| crystal | symmetry | case | method | remark | result |
|---|---|---|---|---|---|
| GaInNSb | #160 | (11-20) slab, 9.7 Å thick film | r²SCAN+D3(BJ) | doubtful: it includes the strain energy of another functional's geometry | surface energy per unit area 0.44 J/m2 |
| In2GaAs3 | Cc | (010) surface, 6.3 Å film | r2SCAN | - | calculated energy band gap 0.53 eV |